| compound | space group | case | functional | remark | energy change of the overall reaction per etched atom [eV] |
|---|---|---|---|---|---|
| β-ZrF4(100) carrying one extra ZrF4 formula unit | - | reaction Zr* + 4 F* + 2 pyridine(g) → ZrF4(py)2(g) (py = pyridine) at the added Zr atom (originally bonded to 6 F), periodic surface cell, 1.54 nm² in area | RPBE//r2SCAN+rVV10 | not checked against measurements | -1.28 |
| bulk CuCl2 | C2/m | etch reaction CuCl2(s) + CH3OH(g) → CuCl(OCH3)(g) + HCl(g) | r2SCAN+rVV10 | - | 2.55 |
| α-AlF3(01-12) with an added AlF3 monomer | - | reaction Al* + 3 F* + HI(g) → AlF2I(g) + HF(g) at the added Al atom (originally bonded to 5 F), periodic surface cell, 1.92 nm² in area | ωB97M-V//r2SCAN+rVV10 | r2SCAN+rVV10 missed its lab check on which materials etch | 3.64 |
| Y2O3 in its bulk form | Ia-3 | etch reaction 1/2 Y2O3(s) + 3 HCl(g) + CO(g) → YCl3(CO)(g) + 1.5 H2O(g) | ωB97M-V//r2SCAN+rVV10 | only r2SCAN+rVV10 has a lab check's verdict | 0.74 |
| MgO in its bulk form | Fm-3m | etch reaction MgO(s) + 2 HCl(g) + 2 CO(g) → MgCl2(CO)2(g) + H2O(g) | rev-vdW-DF2//r2SCAN+rVV10 | only r2SCAN+rVV10 has a lab check's verdict | 0.48 |
| fluorinated (0001)-oriented alpha-phase Al2O3, fluorine areal density 10.2×10¹⁴ cm⁻² | - | reaction Al* + 3 F* + 3 C2H6(g) → Al vacancy + Al(C2H5)3(g) + 3 HF(g) at a top Al atom (originally bonded to 3 F and 3 O), on a reconstructed surface, cell area 1.37 nm² | rev-vdW-DF2//r2SCAN+rVV10 | r2SCAN+rVV10 missed its lab check on which materials etch; the starting site has a lower form; the surface has many rebuilt forms, and lower ones may exist | 10.02 |
| amorphous HfF4 model | - | reaction Hf* + 4 F* + CO(g) → Hf vacancy + HfF4(CO)(g) at a top Hf atom (originally bonded to 6 F), periodic surface cell, 1.39 nm² in area | r2SCAN+rVV10 | not checked against measurements; one site of one small amorphous model | 2.63 |
| LiF(100) | - | reaction Li* + F* + CH3OH(g) → Li vacancy + Li(OCH3)(g) + HF(g) at a top Li atom (originally bonded to 5 F), periodic surface cell, 1.18 nm² in area | r2SCAN+rVV10 | this method missed its lab check on which materials etch | 4.90 |
| fluorinated monoclinic HfO2(-111), with 18.3 F per nm² | - | reaction Hf* + 4 F* + 3 C2H6(g) → Hf vacancy + HfF(C2H5)3(g) + 3 HF(g) at a top Hf atom (originally bonded to already come out onto the surface, 6.3 Å from its site, and has 6 F), in a rebuilt form of the surface, 1.31 nm² cell | RPBE//r2SCAN+rVV10 | r2SCAN+rVV10 missed its lab check on which materials etch; the surface has many rebuilt forms, and lower ones may exist; the surface is metastable, as it has a lower form | 8.52 |
| LaF3(0001) | - | reaction La* + 3 F* + 3 Al(CH3)3(g) → La vacancy + La(CH3)3(g) + 3 AlF(CH3)2(g) at a top La atom (originally bonded to 9 F), periodic surface cell, 1.33 nm² in area | HSE06-D3(BJ)//r2SCAN+rVV10 | r2SCAN+rVV10 missed its lab check on which materials etch | 7.96 |
| YF3(010) | - | reaction Y* + 3 F* + 3 SiCl4(g) → Y vacancy + YCl3(g) + 3 SiFCl3(g) at a top Y atom (originally bonded to 8 F), periodic surface cell, 1.66 nm² in area | ωB97M-V//r2SCAN+rVV10 | r2SCAN+rVV10 missed its lab check on which materials etch | 5.21 |
| surface-fluorinated β-Ga2O3(010), 11.6 F nm⁻² | - | reaction Ga* + 3 F* + 2 H(Me2amd)(g) → Ga vacancy + GaF(Me2amd)2(g) + 2 HF(g) (Me2amd = N,N'-dimethylacetamidinate) at a top Ga atom (originally bonded to 3 F and 2 O), periodic surface cell, 1.37 nm² in area | r2SCAN+rVV10 | this method missed its lab check on which materials etch; the surface is metastable, as it has a lower form | 4.49 |
| SnF4 in its bulk form | I4/mmm | etch reaction SnF4(s) + H(Me2amd)(g) → SnF3(Me2amd)(g) + HF(g) (Me2amd = N,N'-dimethylacetamidinate) | HSE06-D3(BJ)//r2SCAN+rVV10 | only r2SCAN+rVV10 has a lab check's verdict | 1.04 |
| bulk-phase Mo | Im-3m | etch reaction Mo(s) + 2 HCOOH(g) → Mo(HCOO)2(g) + H2(g) | rev-vdW-DF2//r2SCAN+rVV10 | only r2SCAN+rVV10 has a lab check's verdict | 2.78 |
| (-111) face of β-ZrF4 | - | reaction Zr* + 4 F* + 2 CH3OH(g) → Zr vacancy + ZrF2(OCH3)2(g) + 2 HF(g) at a top Zr atom (originally bonded to 6 F), periodic surface cell, 1.80 nm² in area | r2SCAN+rVV10 | this method missed its lab check on which materials etch | 3.58 |
| fluorinated wz-ZnO(10-10), 11.9 F nm⁻² | - | reaction Zn* + 2 F* + 2 SiI4(g) → Zn vacancy + ZnI2(g) + 2 SiFI3(g) at a top Zn atom (originally bonded to 4 F and 1 O), periodic surface cell, 1.34 nm² in area | RPBE//r2SCAN+rVV10 | r2SCAN+rVV10 missed its lab check on which materials etch; the surface is metastable, as it has a lower form | -1.30 |
| NiCl2 in its bulk form | R-3m | etch reaction NiCl2(s) + 2 CO(g) → NiCl2(CO)2(g) | ωB97M-V//r2SCAN+rVV10 | only r2SCAN+rVV10 has a lab check's verdict | 1.51 |
| fluorinated monoclinic HfO2(-111), with 18.3 F per nm² | - | reaction Hf* + 4 F* + CH3CN(g) → Hf vacancy + HfF4(CH3CN)(g) at a top Hf atom (originally bonded to already come out onto the surface, 6.3 Å from its site, and has 6 F), in a rebuilt form of the surface, 1.31 nm² cell | ωB97M-V//r2SCAN+rVV10 | not checked against measurements; the surface has many rebuilt forms, and lower ones may exist; the surface is metastable, as it has a lower form | 2.12 |
| ZnF2 in its bulk form | P42/mnm | etch reaction ZnF2(s) + 2 Hhfac(g) → Zn(hfac)2(g) + 2 HF(g) | r2SCAN+rVV10 | a structure isn't fully relaxed | 1.52 |
| bulk InF3 | R-3c | etch reaction InF3(s) + 2 Hhfac(g) → InF(hfac)2(g) + 2 HF(g) | r2SCAN+rVV10 | - | 2.31 |
| CoCl2 in its bulk form | R-3m | etch reaction CoCl2(s) + Hhfac(g) → CoCl(hfac)(g) + HCl(g) | ωB97M-V//r2SCAN+rVV10 | only r2SCAN+rVV10 has a lab check's verdict | 2.09 |
| LaCl3(10-10) | - | reaction La* + 3 Cl* + 2 CH4(g) → La vacancy + LaCl(CH3)2(g) + 2 HCl(g) at a top La atom (originally bonded to 8 Cl), 1.96 nm² cell | HSE06-D3(BJ)//r2SCAN+rVV10 | r2SCAN+rVV10 missed its lab check on which materials etch | 10.56 |
| GaF3(01-12) with one added GaF3 unit | - | reaction Ga* + 3 F* + 3 SiCl4(g) → GaCl3(g) + 3 SiFCl3(g) at the added Ga atom (originally bonded to 6 F), 2.01 nm² cell | rev-vdW-DF2//r2SCAN+rVV10 | r2SCAN+rVV10 missed its lab check on which materials etch | -0.39 |
| MgF2(110) | - | reaction Mg* + 2 F* + 2 HNMe2(g) → Mg vacancy + Mg(NMe2)2(g) + 2 HF(g) at a top Mg atom (originally bonded to 5 F), periodic surface cell, 1.58 nm² in area | r2SCAN+rVV10 | this method missed its lab check on which materials etch | 9.12 |